Computed values

When Fe₁₂Ga₂SiGe (I4/mmm) is calculated with r2SCAN, the computed band gap is 0.00 eV.
We ran PBEsol+D3(BJ) on the (010) surface of LiCNS (Pnma) (7.3 Å film) (remark: doubtful: the cells may differ in a second way, such as a distortion that only some of them made, so their differences needn't come from the stated change) and found that its computed band gap is 4.50 eV.
We ran HSE06 on PbSnTe₂ (P2₁/m) and found that its computed band gap is 0.62 eV.
We ran LAK on V₃C₂ (P4/mbm) and found that its computed band gap is 0.00 eV.
We ran PBE0 on Cs₆AgAu₃I₂ (C2) and found that its computed band gap is 3.00 eV.
We ran PBEsol on a (0 1 0)-oriented surface of YSc₂Hf₃N₆ (C2/m) (thickness t = 4.8 Å) and found that its computed band gap is 0.00 eV.
We ran N12-SX on a (1 0 0)-oriented surface of Ag₂TeI₄ (I4/m) (thickness t = 16.0 Å) and found that its computed band gap is 2.00 eV.
When the (110) surface of Cd2HgTe3 (Cmc21) (13.8 Å film) is calculated with rev-vdW-DF2, the computed band gap is 0.95 eV.
We ran HSEsol on a (0 1 0)-oriented surface of Sn₂GeSiO₈ (Imm2) (thickness t = 9.7 Å) and found that its computed band gap is 2.73 eV.
When a (11-20)-oriented surface of CrRh₃ (P-6m2) (thickness t = 4.0 Å) is calculated with r2SCAN, the computed band gap is 0.00 eV.
We ran HISS+SOC on a (1 1 0)-oriented surface of Mg₂RhAu (P4/mmm) (thickness t = 9.1 Å) and found that its computed band gap is 0.00 eV.
When CaCo₂B₂N (I4/mmm) is calculated with HSE06, the computed band gap is 0.00 eV.
When a (11-20)-oriented film of LiBr (about 8 Å thick, with chlorine in place of the outermost bromine) is calculated with HSE06, the computed band gap is 6.43 eV.
We ran PBEsol on ThCo₂P₂ (P4/nmm) and found that its computed band gap is 0.00 eV.
We ran BEEF-vdW on the (101) surface of Ba2La4Sb3O2 (I4/mmm) (14.5 Å film) and found that its computed band gap is 0.00 eV.
When PtGaSi (P4/nmm) is calculated with HISS, the computed band gap is 0.00 eV.
We ran WC on Hg₂MgZnSe₄ (I-4) and found that its computed band gap is 0.49 eV.
We ran PBEsol on a (1 0 1)-oriented surface of Mg₅Zn₄Al₄ (I4/m) (thickness t = 11.3 Å) and found that its computed band gap is 0.00 eV.
We ran HSE06 on a (100)-oriented film of Y₂GaSi₂ (roughly 8 angstroms thick, using the ordered phase's crystallographic axes, outermost yttrium atoms replaced by lutetium) and found that its computed band gap is 0.00 eV.
We ran r2SCAN on a (100)-oriented film of Pt₅Ag₆ (~9 Å thick ({211} of the parent cubic lattice), outermost Pt replaced by Ni) and found that its computed band gap is 0.00 eV.
We ran r2SCAN on the (100) surface of Ta8Ag (I4/mmm) (9.6 Å film) and found that its computed band gap is 0.00 eV.
We ran HSE06@PBE on a 2D form of Ga₂SeS (R3m) (4-layer stack) and found that its computed band gap is 1.98 eV.
We ran HSE06 on the (10-10) surface of ScPd2Ga (P63/mmc) (3.7 Å film) and found that its computed band gap is 0.00 eV.
We ran r2SCAN on the (10-10) surface of Sc3Cu4Si2 (P-62m) (21.9 Å film) and found that its computed band gap is 0.00 eV.